First-principles data

1. Al4Mg2Sr3 [C2/m, No. 12], (010) surface, 9.6 Å film: HSE06 hybrid DFT (remark: doubtful: it includes the strain energy of another functional's geometry) surface energy per unit area 0.71 J/m^2
2. SnGeS2Se2 [P3m1, No. 156], neutral interstitial germanium, 24-atom cell, from the pure elements: r2SCAN meta-GGA (remark: doubtful: it includes the strain energy of another functional's geometry) defect formation enthalpy ΔHf 0.02 eV
3. Cu2NiPt3Co2 [P-1, No. 2]: PBEsol+DMFT maximum dynamically screened moment of a d shell in the paramagnetic state 1.494 μ_B, max. instantaneous d moment 1.842 μ_B, quasiparticle mass enhancement factor m*/mb 3.378
4. BaRhIrSn2 [P4/nmm], neutral Sn-on-Rh antisite, 30-atom cell, from the pure elements: MS-PBEl (remark: doubtful: it includes the strain energy of another functional's geometry) defect formation enthalpy ΔHf 0.87 eV